Computed values

DD-RSH-CAM gives Co on Ga's site in alpha-Ga2O3 (space group R-3c) (remark: a further charge may be stable; this method missed its lab check) a highest stable defect charge state of 2 e and a lowest stable charge state q of -1 e.